Simulation summary

| formula | space group | lab value | theory | result |
|---|---|---|---|---|
| monoclinic AgCuF4 | No. 14 | - | r²SCAN+rVV10 | ΔEf -1.61 eV atom⁻¹ |
| RbMn2Be2P3 | P4mm | - | r²SCAN+rVV10 | computed energy gap 0.08 eV |
| tetragonal NaFe3N | No. 99 | - | r²SCAN | net spin moment 0.00 μB/atom |
| Rb2Nb3Re3Te6 | P-6 | - | r²SCAN | computed energy gap 0.53 eV |
| monoclinic LiCu2As2 | No. 12 | - | r²SCAN | net spin moment 0.00 μB/atom |
| monoclinic U2O4BrCl3 | No. 12 | - | r²SCAN+U | computed energy gap 1.95 eV |
| rhombohedral CaIn2S4 | No. 166 | - | HSE | net spin moment 0.00 μB/atom |
| tetragonal RbCuO | No. 139 | - | r²SCAN+rVV10 | shear modulus G 13 GPa; elastic modulus (E) 34 GPa |
| orthorhombic Ta3Nb2Si2B | No. 69 | - | GGA-PBE | calculated density 10.87 g/cc; energy relative to the most stable decomposition products 30 meV atom⁻¹; cohesive energy 7.36 eV atom⁻¹; DOS(EF) 0.22 per eV per atom |
| monoclinic LaLuSc2O6 | No. 11 | - | r²SCAN | mean atomic volume 12.7 Å^3/atom |
| tetragonal Ti4Nb3Ga | No. 123 | - | GGA-PBE | ΔEf -0.10 eV atom⁻¹ |
| orthorhombic ThRhPtSi | No. 63 | - | r²SCAN | ΔEf -1.27 eV atom⁻¹ |
| monoclinic AgI2Cl | No. 8 | - | r²SCAN+rVV10 | ΔEf -0.25 eV atom⁻¹ |
| orthorhombic PbPoS3 | No. 62 | - | r²SCAN | mean atomic volume 26.7 Å^3/atom |
| NiAs-type VP | - | formation enthalpy -255.2 kJ/mol, or -1.322 eV/atom (298 K) | r²SCAN | ΔEf -0.92 eV atom⁻¹ |
| ErCl3 | P63/mcm | ErCl3 (C2/m): formation enthalpy -998.7 kJ/mol (298 K) | vdW-DF3-opt2 | ΔEf -2.40 eV atom⁻¹ |